Calculated properties

Task: estimate the result of a mean-field microkinetic model on optB88-vdW//rev-vdW-DF2 (worse than guessing on published processes) for the Rh(CH2CHCH2)(CO)2/H2O thermal ALD process for Rh on Rh(100) (doses: 10 Pa for 2 s then 100 Pa for 10 s, with 5 s purges) (remark: this model missed its lab check; the model has no sink for the precursor's carbon, so any that stays limits growth; saturation is unsure, as dense layers rebuild the surface; self-limited growth, with solid C favoured).
Answer: net number of Rh atoms deposited per unit area per cycle at 200 °C 1.5 atoms/nm²